Computed values

Q: What does PET-OMat-S (machine-learned potential) give for Au2SiTe4 (I-42m)?
A: The VRH shear modulus G is 6.05 GPa, the VRH-averaged elastic modulus E is 16.91 GPa, the C11 is 30.17 GPa, the C12 is 21.73 GPa, the C13 is 27.94 GPa and the C33 is 45.03 GPa.

Task: estimate the GFN1-xTB (tight binding) result for Al8 As12 Ga3 In1 (#8).
Answer: VRH shear modulus G 26.33 GPa, VRH-averaged elastic modulus E 69.61 GPa, max. Γ phonon freq. (computed cell) 355.7 cm^-1, InAl2As3–GaAl2As3 mixing energy (Imm2 endmembers as reference) -14.70 meV atom⁻¹, Voigt-Reuss-Hill Poisson ratio ν_VRH 0.322 and calculated Vickers hardness (empirical relation) 3.976 GPa

Q: What does HSE06 give for Cs2 O4 Os1 (#121)?
A: The VRH shear modulus G is 3.28 GPa, the VRH-averaged elastic modulus E is 9.14 GPa, the C11 is 24.39 GPa, the C12 is 11.74 GPa, the C13 is 10.49 GPa and the C33 is 17.55 GPa.

Q: What does PET-OMat-S (machine-learned potential) give for Fe1 Ta6 V1 (#139)?
A: The VRH shear modulus G is 46.21 GPa, the VRH-averaged elastic modulus E is 128.4 GPa, the C11 is 250.9 GPa, the C12 is 169.1 GPa, the C13 is 161.4 GPa and the C33 is 261.2 GPa.